{"compound": "CN4Si2", "space_group": "Aea2", "method": "r2SCAN+rVV10", "average volume per atom [Å^3/atom]": 13.1}
{"compound": "Br2ClCs", "space_group": "Pmc2_1", "method": "r2SCAN+rVV10", "average volume per atom [Å^3/atom]": 36.5}